DFT results

AgRhS2 (space group C2/m) | r²SCAN | ρ: 6.13 g/cc | signed distance to the hull of all other phases (positive above): 18 meV per atom | cohesive energy per atom: 4.00 eV/atom
KNi2CoO6 (space group C2/m) | r²SCAN+U | volume: 12.8 Å3/atom
monoclinic TaNdO4 (space group P21) | r²SCAN | ρ: 8.07 g/cc | signed distance to the hull of all other phases (positive above): 24 meV per atom
SnGeO3 (space group R-3) | r²SCAN+rVV10 | maximum eigenvalue of the hole effective-mass tensor: 0.65 m₀ | separation ΔE between the top valence band and the next lower band at the hole band edge: 2.45 eV | minimum CB to CB+1 separation ΔE_min around the CBM: 1.14 eV | smallest separation ΔE_min to the next band for near-edge hole states: 2.28 eV | mean in-plane effective mass of holes m_h*: 0.65 m₀
monoclinic Nb3NaO8 (space group Cm) | r²SCAN (remark: without LO-TO splitting) | top zone-centre optical mode: 942 cm-1
tetragonal ScYAs2 (space group P4/mmm) | r²SCAN | ρ: 5.18 g/cc | signed distance to the hull of all other phases (positive above): 48 meV per atom | cohesive energy per atom: 5.13 eV/atom | total DOS at the Fermi energy: 0.09 per eV per atom
tetragonal PbPd2La2 (space group P4/mbm) | r²SCAN | coherence length ξ of the defect-free superconductor calculated with the r2SCAN functional: 1367 nm | r2SCAN London penetration depth λ_L in the clean limit: 67 nm | twice the first moment of the Eliashberg function α²F(ω) in r2SCAN: 39 meV² | Allen-Dynes logarithmic average frequency ω_ln calculated with the r2SCAN functional: 8.1 meV | clean-limit depairing current density: 2 MA/cm²
tetragonal VAuZnO4 (space group I-4) | r²SCAN, static, by perturbation theory | static Kurtz–Perry effective NLO coefficient d_KP: 21.53 pm/V | maximum static SHG coefficient for parallel polarizations: 29.41 pm/V
monoclinic BiBO3 (space group Cc) | r²SCAN, averaged at 300 K | avg. m_h*: 2.18 m₀
rhombohedral PaBiO4 (space group R-3m) | r²SCAN+rVV10 | magnetic moment per atom: 0.00 μB per atom
tetragonal Mg6GeN2S (space group P4/mmm) | HSE | theoretical E_g^dir: 0.46 eV | ρ: 3.12 g/cc
cubic AgLi3H (space group Pm-3m) | r²SCAN | magnetic moment per atom: 0.00 μB per atom
ZnNbOCl4 (space group Cm) | r²SCAN+D4 | magnetic moment per atom: 0.00 μB per atom
tetragonal Rb2SeCl4 (space group P4/mmm) | r²SCAN | clamped-ion permittivity ε_∞ computed with the r2SCAN functional: 2.84
orthorhombic AlGaP2S8 (space group P222) | r²SCAN+D4 | ρ: 2.25 g/cc | signed distance to the hull of all other phases (positive above): 35 meV per atom
KNa2PO4 (space group Pmn21) | r²SCAN+rVV10 (remark: without LO-TO splitting) | top zone-centre optical mode: 1057 cm-1
monoclinic TiHfO4 (space group P21/c) | r²SCAN | shear modulus of elasticity: 75 GPa | Young's modulus: 197 GPa
cubic Ca4LiB3N6 (space group Im-3m) | r²SCAN | magnetic moment per atom: 0.00 μB per atom
trigonal Ag6Sr5Te2 (space group P-3m1) | r²SCAN+rVV10 | enthalpy of formation: -0.75 eV/atom
Mo2AlSi3 (space group C2) | DFT-LDA | TDDFT absorption depth at 30.4 nm: 16.8 nm | TDDFT absorption depth at 58.4 nm: 20.6 nm | 30.4 nm reflectivity calculated with time-dependent DFT: 0.66 % | 58.4 nm reflectivity calculated with time-dependent DFT: 29.2 %
tetragonal AlLiS2 (space group I-42d) | r²SCAN, of the electrons alone | refractive index: 2.000 | refractive index anisotropy (Δn): 0.032
orthorhombic NiSm2BaO5 (space group Immm) | r²SCAN | ρ: 7.42 g/cc | signed distance to the hull of all other phases (positive above): -7 meV per atom
orthorhombic SrSeS (space group Ima2) | HSE06+D3 | theoretical energy gap: 1.88 eV
rhombohedral WScO3F3 (space group R3) | r²SCAN | volume: 15.0 Å3/atom